Calculated properties

TiN(100)/MgO<sub>2</sub>H<sub>2</sub>(0001) interface; r2SCAN+rVV10 (remark: this method failed a lab check: work of separation); ideal work of separation: 0.623 J/m²
SrF<sub>2</sub>(110)/BaMoO<sub>4</sub>(001) interface, lattice match 2; r2SCAN+rVV10; ideal work of separation: 0.562 J/m²; shortest film–substrate distance: 2.54 Å; interfacial dipole energy: -1.13 eV
I41/amd HfSiO4(100) on P63/m Ba4Ta2O9(10-12); r2SCAN+rVV10; ideal work of separation: 1.00 J/m²; shortest film–substrate distance: 2.06 Å; interfacial dipole energy: 2.51 eV
Ni<sub>3</sub>C(01-12)/BAs(110) interface; r2SCAN+rVV10 (remark: this method failed a lab check: work of separation); ideal work of separation: 2.89 J/m²